Crystal; Symmetry; Case; Functional; Remark; Result
MoSe₂–WSe₂–MoSe₂ trilayer slab with atomic planes in the sequence AbA BcB CaC from bottom to top; -; sites lettered from the bottom, anions in capitals, strained to a common lattice; LDA; not checked against measurements; "valence-band maximum (VBM) vs. vacuum above the slab -5.238 eV; conduction band minimum relative to the top vacuum level -4.271 eV"
the reaction SiHOH* → OH* + SiH* on W(110); -; -; optB88-vdW//rev-vdW-DF2; not checked against measurements; ΔE of reaction with adsorbates at infinite separation -0.24 eV
α-cristobalite SiO2(101) with 4.9 single silanols per nm²; -; "N atom (in C6H17N2OZr; bonded to 2 C and Zr; one of 2 alike) of the adsorbed product of the step O-Zr(NEtMe)3* + H2O → O-Zr(NEtMe)2(OH)* + HNEtMe (earlier: Zr(NEtMe)4 binds at O-H and loses NEtMe as HNEtMe), coverage 0.61 per nm²"; PBEsol ΔSCF on r2SCAN+rVV10 geometries; "its lab check passed, but had no case like this; the product may have lower forms"; N 1s BE (vs. E_vac of the adsorbate-free surface, one-point calibration to experiment) 402.92 eV
IrO₂; No. 136; Al-on-Ir substitution; r²SCAN; not checked against measurements; defect formation energy of dissolved Al, chemical potentials fixed by bulk Al and bulk Ir -5.64 eV
polar orthorhombic (Pca21) ZrO2 with Si on 6.25% of the cation sites; -; clamped to the polar phase's (001) plane at 0% biaxial strain, in its own lowest orientation, one quasi-random Zr30Si2O64 cell; HSE06 on r2SCAN+rVV10 geometries; not checked against measurements; energy with respect to the monoclinic-phase film 39.6 meV per formula unit
bare copper(111); -; "reaction [C4H9N]H* + RuO4 → [C4H9N]ORuO2(OH)* at a full inhibitor layer of butylamine (bound by BuNH2 → C4H10N* + ½ H2; 6.1 per nm²), 1.48 nm² cell, gas at 10 Pa"; transition-state theory on rev-vdW-DF2//r2SCAN+rVV10; "not checked against measurements; an unconfirmed saddle; with estimated vibrations"; "log10 kr (reverse reaction, kr in s⁻¹) at 250 °C -0.4; log10 of the reaction probability per impingement at T = 250 °C -9.0"
clean (111) surface of aluminum; -; "surface Al atom (bonded to 9 Al, and to O of the adsorbate; 0.3 Å above the adsorbate-free surface's top heavy atom) beside intact adsorbed EtOH, coverage 0.91 per nm²"; PBEsol ΔSCF on r2SCAN+rVV10 geometries; its lab check passed, but had no case like this; "Fermi-referenced Al 2p3/2 XPS binding energy calibrated to a single measured peak 73.19 eV; Al 2p3/2 chemical shift referenced to the substrate's own Al 2p3/2 line 0.55 eV"
diamond(111), with one H on each top C atom; -; reaction C-H* + HfCl4 → C-HfCl3* + HCl (ligand exchange on a hydrogen-ended surface), 0.88 nm² cell; transition-state theory on rev-vdW-DF2//r2SCAN+rVV10; not checked against measurements; "decadic logarithm of the rate per available site in 1/s, from the gas phase over the barrier, at 1 Torr and 100 °C -42.8; decadic logarithm of the rate per available site in 1/s, from the gas phase over the barrier, at 1 Torr and 200 °C -33.6; decadic logarithm of the rate per available site in 1/s, from the gas phase over the barrier, at 1 Torr and 300 °C -27.5; decadic logarithm of the rate per available site in 1/s, from the gas phase over the barrier, at 1 Torr and 400 °C -23.3; log10 of the rate constant in s⁻¹ from the adsorbed state at 100 °C -35.2; log10 of the rate constant in s⁻¹ from the adsorbed state at 200 °C -25.2"
(100) 180° domain wall in orthorhombic Pca21 ZrO₂; -; with the tetragonal pattern reversed and the polar layers in register, at +1% biaxial strain across the polar axis; HSE06 on r2SCAN+rVV10 geometries; not checked against measurements; "DW energy 343.1 mJ/m²; barrier per unit wall area for the whole wall to advance one step, oxygen through the cation plane 21.1 mJ/m²"
HfO2; Pca21; N on O's site, charge +2, spin 1/2, on the O site with 3 Hf at a mean 2.10 Å, about C1 symmetry, nucleus: O with 1 N at 1.39 Å and 3 Hf at 2.21 to 2.42 Å, 1.39 Å from the atom with the most spin; HSE; the electron may be partly the host's own; PAW-sphere p spin population of the atom 0.098 electrons
Mo_Al in RuAl(100) (Al termination, depth 5.8 Å); -; -; RPBE on rescaled rev-vdW-DF2 geometries; the same calculation in rev-vdW-DF2 missed its lab check on pure metals; Mo_Al defect formation energy with chemical potentials from solid Mo and solid Al 0.58 eV
amorphous Ga-Zn oxide (Ga:Zn = 1:5); -; "Zn atom (neighbours O at 1.91, 1.96 and 1.99 Å; nearest metal Zn at 2.83 Å; 1.89 Å from the defect) at an O vacancy (charge +1; the missing O was bonded to 1 Ga and 2 Zn; nearest metals Ga at 1.7 Å, Zn at 1.9 Å, Zn at 2.3 Å, Zn at 3.3 Å and Zn at 3.6 Å)"; HSE06 on r2SCAN geometries; "not checked against measurements; a learned potential made the glass; the structure isn't a minimum in HSE06; the isotropic part lacks core polarization; this form is never the stable one in HSE06"; "isotropic HFCC of ⁶⁷Zn 60.9 MHz; ⁶⁷Zn hyperfine principal value (smallest in magnitude) 54.3 MHz; zinc-67 principal hyperfine parameter A of intermediate magnitude 56.8 MHz; ⁶⁷Zn hyperfine coupling Azz (largest-magnitude principal value) 71.8 MHz"
•N≡Si2Ga center near the Si₃N₄ interface with polar GaN surfaces; -; 1.3 Å into the amorphous Si3N4 from interface 1, the Ga face, (0001), of GaN against Si3N4, total charge +1, reaction: N-H + H on an anion → bare N + H2; HISS; "one path at one site in one model; the bonds that change differ from those named; the end is hardly a minimum; more than one step, with one saddle converged; a lower spin state wasn't relaxed; no saddle lies above both ends; not checked against measurements"; activation energy for the reverse reaction, Ea,r 0.00 eV
reaction Rh(acac)(CO)2(g) + 2 SiH2Cl2(g) → RhSi(s) + CH3CCH(g) + SiCl2(g) + CH2CO(g) + 2 CO(g) + 1/2 H2(g) + 2 HCl(g) + H2O(g); -; acac: acetylacetonate; ωB97M-V with measured sublimation enthalpies and rev-vdW-DF2's formation energy of the solid; this method missed its lab check; ΔH_298K for the reaction 4.25 eV
near-interfacial V_O in an amorphous HfO₂/InGaZnO₄ bilayer, both layers amorphous; -; 0.7 Å into the amorphous InGaZnO4 from interface 1, at a site bonded to 1 Hf + 1 In + 1 Zn; HSE; one site in one model; "integrated spin density in charge state 0 0.00 μ_B; shortest Hf-In distance across the vacancy in charge state 0 3.03 Å"
(0001) face of bare ruthenium; -; ordered monolayer of the sulfonic acid C18H38O3S (R-SO3H → RSO3* + ½ H2, R = octadecyl), 4.54 molecules per nm², 2 per cell; r2SCAN+rVV10 on rev-vdW-DF2 geometries; "this kind of calculation missed its lab check; such changes were mostly too negative"; work function shift ΔΦ on coating -2.99 eV